First-principles data

Calculations on the (112̄0) La₃FeSiS₇ surface [P6₃] (terminated by La over La and S) with r2SCAN meta-GGA yield a theoretical surface band gap of 0.00 eV. With r²SCAN with HSE06 band edges, we obtain for Mn on Ca's site in SrCa4O5 [C2/m] (site 4i at 0.4 0 0.6) a (2+/1+) charge transition level above the VBM of 1.67 eV, a (2+/1+) charge transition level below the CBM of 3.49 eV, a (1+/0) charge transition level above the VBM of 2.33 eV and a (1+/0) charge transition level below the CBM of 2.83 eV. With r2SCAN meta-GGA, we obtain for the (110) Co₄Pt surface [I4/m] (terminated by Co over Co and Pt) a direction-averaged surface stress (tensile positive) of -0.3 N/m. With r²SCAN+rVV10, we obtain for KTl₂IrBr₈ [P2/m] an E_f of -0.76 eV/atom. With HSE06 hybrid DFT, we obtain for the (001) Ba₂SnS₃F₂ surface [Pnma] (terminated by 2 S over a half-occupied layer of Ba and S, from the bulk band edges) a conduction band minimum below the vacuum level of 2.02 eV. With r²SCAN with HSE06 band edges, we obtain for the Sr_K defect in KH₃Se₂O₈ [P2₁/c] (Δμ from equilibrium with the host's decomposition products) (remark: further charges may be stable) an E_f(q = +1, E_F = E_VBM) of -1.97 eV. With HSE06 hybrid DFT, we obtain for a randomly mixed alloy of Mg₀.₁₂₅Zn₀.₈₇₅Al₂O₄ [Fd3̄m] a theoretical energy band gap of 6.10 eV. Calculations on the v_Ti defect in tetragonal perovskite barium metatitanate (growth conditions most conducive to defect formation) with r²SCAN with HSE06 band edges (remark: By its imaginary polar vibration the perfect crystal would distort at 0 K, and these numbers are for the undistorted form) yield a defect formation energy at mid-gap of 1.71 eV.